Task: estimate the WC result for Ga3BN4 (space group P-43m) (remark: doubtful: it includes the strain energy of another functional's geometry).
Answer: alloy formation enthalpy from the F-43m parent compounds BN and GaN 194.2 meV per atom

Q: What does TPSS give for GaBN2 (space group P-4m2, #115) (remark: doubtful: the cell and its end members may not have kept one structure)?
A: The alloy formation enthalpy from the F-43m parent compounds BN and GaN is 338.6 meV per atom.